| crystal | symmetry | case | functional | remark | energy of substitution [eV] |
|---|---|---|---|---|---|
| ordered Sn0.5Si1.5GeC | Pmm2 | substitutional antimony on the germanium site (SbGe) (2-fold site), under +3% of biaxial strain in the (001) plane (on the ordered crystal's own axes), 1 in 8 | optB88-vdW | doubtful: it includes the strain energy of another functional's geometry | 0.16 |
| cristobalite-type BPO4 | - | substitutional germanium on the phosphorus site (GeP), 1 in 5 | SevenNet-0 (machine-learned potential) | - | 4.11 |